First-principles data

Compound & Space group & Functional & Computed band gap [eV] & observed \\
\hline
InGa$_{3}$Se$_{3}$S & #156 & GW (G0W0 from PBEsol) & 1.50 & - \\
rhombohedral BaTiO3 & R3m & PBEsol0 & 4.71 & BaTiO3 (perovskite): band gap = 3.2 eV (approximate, undoped) \\